We ran PBEsol+D3(BJ) on Cs2CaZn2Se3S (Cm, monoclinic) and found that its conduction-band effective mass is 0.24 m0.

We ran PBEsol on B2CS (I-42d, tetragonal) and found that its conduction-band effective mass is 0.35 m0.

We ran optPBE-vdW on ordered AgIn0.5Ga0.5S0.5Se1.5 (P1, triclinic) (remark: doubtful: the gap is so narrow that the bands may be inverted) and found that its conduction-band effective mass is 0.05 m0.

We ran PBEsol on SrCaNCl (R-3m, rhombohedral) and found that its conduction-band effective mass is 0.55 m0.